First-principles data

(010) NiCuAl surface (Cmcm), 17.6 Å thick layer
functional: PBEsol
calculated band gap E$_g$: 0.0 eV

(100) Co$_3$Si surface (Pmmn), 4.0 Å thick layer
functional: HSE06
calculated band gap E$_g$: 0.0 eV
expt.: bulk Co3Si (phase not stated): band gap = 0 eV (metallic, no gap)

(110) CoPt surface (I4$_1$/amd), 9.2 Å thick layer
functional: MS-PBEl
calculated band gap E$_g$: 0.0 eV
expt.: bulk CoPt (P4/mmm): band gap = 0 eV (metallic, no gap)

Ta2W3 (P4/mmm), (101) surface, 12.5 Å film
functional: HSE12
calculated band gap E$_g$: 0.0 eV

(110) ordered Ta$_{0.8}$Nb$_{0.2}$Ir surface (P4/mmm), 8.1 Å thick layer
functional: rev-vdW-DF2
calculated band gap E$_g$: 0.0 eV

LaIrSn3 (I4mm), (100) surface, 4.8 Å film
functional: HSE06
calculated band gap E$_g$: 0.0 eV

FeTa2O6 (C2/m), (010) surface, 3.8 Å film
functional: PBEsol+DMFT
calculated band gap E$_g$: 1.2 eV

ordered SrSbO$_2$Br$_{0.5}$Cl$_{0.5}$ (Pm)
functional: HSE03
calculated band gap E$_g$: 4.2 eV

TaGaOBr$_3$Cl (P1)
functional: LDA
calculated band gap E$_g$: 1.2 eV

LaPtGa2, (001) film, about 9 Å thick (on the ordered crystal's own axes), with Sn for the outermost Ga
functional: PBEsol
calculated band gap E$_g$: 0.0 eV

(110) Fr$_2$RbLuF$_6$ surface (Fm$\bar{3}$m), 10.2 Å thick layer
functional: PBEsol
calculated band gap E$_g$: 4.5 eV

(010) ordered Cd$_{0.2}$Zn$_{0.8}$Se$_{0.6}$Te$_{0.4}$ surface (Imm2), 8.4 Å thick layer
functional: HSE06
calculated band gap E$_g$: 2.1 eV

Sc$_5$SiSe$_2$S$_3$ (C2/m)
functional: OFR2
calculated band gap E$_g$: 0.0 eV

PbSiCSn (C2)
functional: HSE06
calculated band gap E$_g$: 0.0 eV

ordered Hg$_{0.2}$Zn$_{0.8}$Se$_{0.6}$Te$_{0.4}$ (C2)
functional: HSE06
calculated band gap E$_g$: 1.3 eV

(010) CuAlSTe surface (Cc), 7.9 Å thick layer
functional: HSE03
calculated band gap E$_g$: 2.1 eV